{"formula": "Cs2ScBr5", "sg": "No. 107", "xc": "r2SCAN+rVV10", "theoretical smallest valence-to-conduction band separation at the same k-point [eV]": 3.86}
{"formula": "neodymium iodate", "sg": "No. 14", "xc": "HSE06", "remark": "4f levels left out", "theoretical smallest valence-to-conduction band separation at the same k-point [eV]": 4.91, "theoretical band gap in the presence of spin-orbit coupling [eV]": 4.82, "theoretical smallest direct gap including spin–orbit coupling (SOC) [eV]": 4.82}
{"formula": "AgScSe2", "sg": "No. 113", "xc": "HSE06", "theoretical smallest valence-to-conduction band separation at the same k-point [eV]": 1.39, "theoretical band gap in the presence of spin-orbit coupling [eV]": 1.37}
{"formula": "Ac2MgRhO6", "sg": "No. 14", "xc": "HSE06", "theoretical smallest valence-to-conduction band separation at the same k-point [eV]": 1.51}